Computed values

reaction Mo((CH3)3CN)2Cl2(g) + 3/2 CH3OH(g) → Mo(s) + 2 CH3C(CH3)NH(g) + 3/2 CO(g) + 2 CH4(g) + 2 HCl(g) by rev-vdW-DF2 (remark: this method missed its lab check, putting depositions too far uphill) => reaction energy without zero-point or thermal corrections 3.29 eV, reaction Gibbs energy at 200 °C with all gaseous species at partial pressures of 1 bar -0.76 eV, reaction Gibbs energy at 300 °C with all gaseous species at partial pressures of 1 bar -1.50 eV, reaction Gibbs energy at 400 °C with all gaseous species at partial pressures of 1 bar -2.22 eV
the reaction WOF4(g) + 2 H2O(g) → W(s) + 3/2 O2(g) + 4 HF(g) by r2SCAN+rVV10//rev-vdW-DF2 (remark: this method missed its lab check, putting depositions too far uphill) => reaction energy without zero-point or thermal corrections 9.54 eV, reaction Gibbs energy at 200 °C with all gaseous species at partial pressures of 1 bar 7.81 eV, reaction Gibbs energy at 300 °C with all gaseous species at partial pressures of 1 bar 7.48 eV, reaction Gibbs energy at 400 °C with all gaseous species at partial pressures of 1 bar 7.15 eV